DFT results

cubic TmNi4Ge12 [Im-3, cubic] by PBE → E_f -0.17 eV/atom
tetragonal Ti2CoCu [P4/mmm, tetragonal] by PBEsol → E_f -0.23 eV/atom